Computed values

According to DFT (PBEsol), ZrPtSi (zirconium platinum silicide) in Pnma has a longest distance from Pt to its first shell of neighbours of 2.550 Å. At the DFT (PBEsol) level, Ga7PAs6 in R3 shows a volume of 22.3 Å³ per atom. According to DFT (PBE), intermetallic PtCd2Zn in P4/mmm has a calculated band gap of 0.00 eV. At the TPSS level, intermetallic SrCaNi5Zn5 in Cmm2 (+1.5% axial strain in the [100] direction) shows a density of states within about 0.4 eV of the Fermi level of 0.544 states/eV per atom, an energy relative to the unstrained cell of 0.028 meV/atom and a uniaxial stress, positive in tension of 1.671 GPa. At the DFT (PBEsol) level, intermetallic YAuAl in F-43m (remark: without LO-TO splitting) shows a highest zone-center phonon of 215 cm⁻¹. At the DFT (PBEsol) level, CsCl-type PdCu shows a mean Fermi velocity of 3.686 10⁵ m/s. According to vdW-DF-C09, intermetallic PdCoNi6 in R-3m (at 5 GPa) has a calculated band gap of 0.00 eV. At the DFT (PBEsol) level, Cr3Hf2ZrN6 (chromium hafnium zirconium nitride) in Amm2 (applied [010]–[100] shear of +4.5%) shows a mean distance to the nearest neighbour of 2.080 Å, a shortest distance from Cr to its first shell of neighbours of 1.973 Å and a longest distance from Cr to its first shell of neighbours of 2.219 Å. At the DFT (PBE) level, intermetallic KHg2 in Imma (-2.4% axial strain in the [100] direction) shows a density of states within about 0.2 eV of the Fermi level of 0.494 states/eV per atom, an energy relative to the unstrained cell of 0.600 meV/atom and a uniaxial stress, positive in tension of -0.196 GPa. At the DFT (PBE) level, Ca2AsH in P4/mmm shows a lowest optical phonon at the zone centre (negative if imaginary) of 38.25 cm⁻¹. At the RPBE level, Li3BiO4 (lithium bismuth oxide) in Pmn21 shows a volume of 13.4 Å³ per atom. At the rev-vdW-DF2 level, Al2TeSe in P63mc shows a formation energy of -0.53 eV per atom. According to HSE06@PBE, magnesium zirconate in Amm2 has a calculated smallest direct gap of 3.930 eV. At the DFT (r2SCAN) level, ordered Ge1.5Si1.5N4 in Imm2 ((001) biaxial strain, ε = +3%) shows a volume of 9.4 Å³ per atom. According to SCAN, NbWMo in I4mm has a density of states within about 0.2 eV of the Fermi level of 0.410 states/eV per atom and a mean Fermi velocity of 8.379 10⁵ m/s. According to DFT (r2SCAN), ordered Hf0.75Ti0.25O2 in I-42m has a formation energy of -3.65 eV per atom.